| Formula | Space group | Case | Method | Remark | Substitution energy [eV] |
|---|---|---|---|---|---|
| Cd4HgSeTe4 | Cm | vanadium atom occupying a Cd lattice site (site 4 of 4), 1 out of 12 | DFT-HSE06 | doubtful: it includes the strain energy of another functional's geometry | 0.04 |
| Fe3CoP4 | Pm | Pt substituting for Co, 1 in 4 | DFT-r2SCAN | doubtful | 0.53 |
| TaTe4 | Cccm | Co atom occupying a Ta lattice site (Co_{Ta}), 1 out of 8 | optPBE-vdW | doubtful: it includes the strain energy of another functional's geometry | 1.74 |
| MgNi2Si2 | I4/mmm | In atom occupying a Si lattice site (In_{Si}), 1 out of 10 | optB88-vdW | doubtful: it includes the strain energy of another functional's geometry | 1.37 |
| CaTi2O4 | Cmcm | Bi atom occupying a Ca lattice site (Bi_{Ca}), 1 out of 6 | DFT-r2SCAN | - | 7.06 |
| Heusler MnCo2Si | Fm-3m | Ru substituting for Mn, 1 in 8 | DFT-PBEsol | - | 1.83 |
| titanite-type CaGe2O5 | C2/c | Ir atom occupying a Ca lattice site (Ir_{Ca}), 1 out of 4 | DFT-HSE06 | - | 8.58 |
| Sn5S6Se4 | Cm | P substituting for Se (site 3 of 4), 1 in 8 | rVV10 | doubtful: it relaxed to a cell whose proportions differ from the given one's by over 8% | 1.47 |
| CdBr2 | - | Zn atom occupying a Cd lattice site (Zn_{Cd}) in a sheet, 1 out of 12 | DFT-PBEsol | - | 0.20 |
| La8GeSe7 | I4/mmm | P atom occupying a Se lattice site (P_{Se}) (site 2 of 2), 1 out of 14 | PET-MAD-S 1.6 (machine-learned potential) | - | 0.64 |
| In7GaAs6Sb2 | Pm | Hg substituting for In (site 6 of 7), 1 in 14 | DFT-HSE06 | - | 1.34 |
| Rh7Pd | Fm-3m | Au atom occupying a Pd lattice site (Au_{Pd}), 1 out of 4 | MACE-MPA-0 (machine-learned potential) | - | 0.49 |
| ZrGe2Si3N8 | Imm2 | As atom occupying a N lattice site (As_{N}) (next to 1 Ge and 3 Si), 1 out of 16 | DFT-r2SCAN | - | 3.82 |
| Ba4N2FBr | R-3m | As atom occupying a N lattice site (As_{N}), 1 out of 8 | MACE-MPA-0 (machine-learned potential) | - | -0.49 |
| Ta3MoZn8 | P3m1 | Ga atom occupying a Zn lattice site (Ga_{Zn}) (site 1 of 4), 1 out of 24 | DFT-r2SCAN | - | -0.36 |
| MoAl5 | R-3c | Ga atom occupying an Al lattice site (Ga_{Al}) (next to 9 Al and 3 Mo), 1 out of 40 | PET-OMat-S (machine-learned potential) | - | 0.33 |